According to a mean-field microkinetic model on r2SCAN+rVV10//rev-vdW-DF2 (worse than guessing on published processes), thermal ALD of Cu on Cu(111) from Cu(hfac)(cod), then O3, then H2 (doses: 10 Pa for 2 s then 100 Pa for 10 s then 100 Pa for 10 s, with 5 s purges, cod: 1,5-cyclooctadiene, hfac: hexafluoroacetylacetonate) (remark: this model missed its lab check; the precursor already loosens a ligand as it lands; the model has no sink for the precursor's carbon, so any that stays limits growth; saturation is unsure, as dense layers rebuild the surface; self-limited growth) has a net growth per cycle (GPC) of Cu at 200 °C of 0.75 atoms/nm², a net growth per cycle (GPC) of Cu at 300 °C of 2.2 atoms/nm² and a net growth per cycle (GPC) of Cu at 400 °C of 1.7 atoms/nm².